Calculated properties

* reaction 1/2 [Cu(Me-amd)]2(g) + 1/2 H2(g) → Cu(s) + HMe-amd(g), HMe-amd: N,N'-dimethylacetamidine, Me-amd: N,N'-dimethylacetamidinate: RPBE//rev-vdW-DF2 (remark: this method missed its lab check, putting depositions too far uphill) electronic energy change of the reaction, ΔE -0.69 eV, free energy change of the reaction at 200 °C, 1 bar of each gas -0.76 eV, free energy change of the reaction at 300 °C, 1 bar of each gas -0.79 eV, free energy change of the reaction at 400 °C, 1 bar of each gas -0.82 eV